According to MS-PBEl, Ge at the P position in InGa3P2As2 (P-4m2, tetragonal) (sublattice concentration 1/8) (remark: doubtful: it includes the strain energy of another functional's geometry) has a substitution energy E_sub of 1.38 eV.
At the DFT-PBEsol level, Ni at the Cu position (2-fold site) in CuSbS2 (P-1, triclinic) (sublattice concentration 1/8) shows a substitution energy E_sub of -0.03 eV.
According to PET-OMAD-S (machine-learned potential), In at the Al position (next to 1 C and 3 N) in Al6C3N2 (R-3m, rhombohedral) (sublattice concentration 1/18) has a substitution energy E_sub of 2.27 eV.
At the DFT-PBEsol level, Ga at the Ge position (site 1 of 3) in La2Pd3AgGe4 (C222, orthorhombic) (sublattice concentration 1/12) shows a substitution energy E_sub of 0.00 eV.
According to SevenNet-0 (machine-learned potential), Al at the Mg position in Mg3La4 (Cmmm, orthorhombic) (sublattice concentration 1/12) (remark: doubtful: it relaxed to a cell whose proportions differ from the given one's by over 8%) has a substitution energy E_sub of -0.51 eV.
At the rVV10 level, As at the Te position (site 2 of 2) in W2S2SeTe (P3m1, trigonal) (sublattice concentration 1/6) shows a substitution energy E_sub of 0.09 eV.
At the vdW-DF2 level, Si at the Ge position in GaGeSb (P-3m1, trigonal) (sublattice concentration 1/8) shows a substitution energy E_sub of 0.35 eV.
According to hybrid DFT (HSE06), P at the Se position in Pd3Tl2Se2 (R-3m, rhombohedral) (sublattice concentration 1/8) has a substitution energy E_sub of 0.53 eV.
According to DFT-PBEsol, Se at the S position in Sc2InS4 (I4_1/amd, tetragonal) (sublattice concentration 1/16) has a substitution energy E_sub of 0.43 eV.
At the r2SCAN+D3(BJ) level, Hf at the Mo position in 2H-MoSe2 (P6_3/mmc, hexagonal) (sublattice concentration 1/8) shows a substitution energy E_sub of -0.59 eV.
At the hybrid DFT (HSE06) level, Pt at the Pd position (next to 8 Pd and 4 W) in WPd7 (I4/mmm, tetragonal) (sublattice concentration 1/28) (remark: doubtful: it includes the strain energy of another functional's geometry) shows a substitution energy E_sub of -0.28 eV.
At the r2SCAN+D3(BJ)-ATM level, Al at the Cd position (site 5 of 7) in Cd7STe6 (R3m, rhombohedral) (sublattice concentration 1/21) shows a substitution energy E_sub of 0.57 eV.
At the SevenNet-0 (machine-learned potential) level, Ti at the W position in alpha-WC (sublattice concentration 1/18) shows a substitution energy E_sub of -1.62 eV.
At the r2SCAN+D3(BJ)-ATM level, Te substituting for S (site 2 of 3) in V5S8 (C2/m) (1 in 16) (remark: doubtful) shows a substitution energy E_sub of 1.53 eV.
According to DFT (LDA), Sr substituting for Ba (site 3 of 3) in Ba5Pd2Sn (Fmmm) (1 in 20) (remark: doubtful: it includes the strain energy of another functional's geometry) has a substitution energy E_sub of -0.11 eV.
According to r2SCAN+D3(BJ)-ATM, Zn substituting for Ge in CaGeO3 perovskite (Pnma) (1 in 8) has a substitution energy E_sub of 4.45 eV.
According to N12, Zn at the In position in V4InC2Sb (P-6m2, hexagonal) (sublattice concentration 1/4) (remark: doubtful: it includes the strain energy of another functional's geometry) has a substitution energy E_sub of 0.06 eV.
According to r2SCAN-L, Hg at the Au position in Pt6AuGa (P4/mmm, tetragonal) (sublattice concentration 1/4) (remark: doubtful: it includes the strain energy of another functional's geometry) has a substitution energy E_sub of 0.04 eV.
At the r2SCAN+rVV10+SOC level, Hf substituting for Nb (next to 3 C and 3 N) in Nb2MoCN2 (P3m1) (1 in 8) shows a substitution energy E_sub of 0.00 eV.
At the SG4 level, Te at the Se position (next to 3 Y) in La3Y2Se6 (C2/m, monoclinic) (sublattice concentration 1/18) (remark: doubtful: it includes the strain energy of another functional's geometry) shows a substitution energy E_sub of 0.80 eV.
According to hybrid DFT (HSE06), Na at the Zr position in Zr2Fe2In (P4/mbm, tetragonal) (sublattice concentration 1/12) (remark: doubtful) has a substitution energy E_sub of 1.68 eV.
According to DFT-PBEsol, Tl at the In position (next to 1 P and 3 S) in In5P3S3 (Pm, monoclinic) (sublattice concentration 1/15) has a substitution energy E_sub of 1.07 eV.
According to hybrid DFT (HSE06), Cd at the Pd position (next to 6 Au and 6 Pd) in Pd5Au6 (C2/m, monoclinic) (sublattice concentration 1/15) has a substitution energy E_sub of -1.18 eV.
According to DFT-PBEsol, Au at the Zn position (site 1 of 2) in MgZn2Te3 (P2_1, monoclinic) (sublattice concentration 1/8) has a substitution energy E_sub of 1.39 eV.